First-principles data

Calculations on neutral Vac_Cd in ordered Cd0.2Zn0.8Te0.8S0.2 (space group Imm2) with r2SCAN+rVV10 (remark: unsure) yield a change of the net moment by a vacancy of 0.00 μB.